DFT results

crystal & symmetry & case & method & spin polarization P close to the Fermi level [%] & maximum site-projected spin moment [μ_B] \\
\hline
Pd2Ni5 & R-3m & spins ferromagnetic & PBEsol & -63.21 & 0.733 \\